DFT results

When a surface Si atom (bonded to 3 N, and to O of the adsorbate; 1.4 Å below the adsorbate-free surface's top heavy atom) beside intact adsorbed RuO4 on amorphous Si3N4 (NH2: 4.3 nm⁻², NH: 4.3 nm⁻²) (θ = 0.86 nm⁻²) is calculated with HSE06 ΔSCF on r2SCAN+rVV10 geometries (remark: its lab check passed, but had no case like this; one small patch, and a learned potential made the glass; the surface is metastable, as it has a lower form; a bond of the surface opens), the binding energy Eb of the silicon 2p3/2 level with respect to the vacuum level of the surface without adsorbates (calibrated to one measured line) is 105.71 eV and the ΔEB(Si 2p3/2) relative to the substrate line is 0.45 eV.